Calculated properties

PET-MAD (a learned potential) run on a (11-23) grain boundary in Ru, second form finished: grain-boundary energy γ_GB = 1.81 J m⁻², volume expansion per unit boundary area = 0.331 Å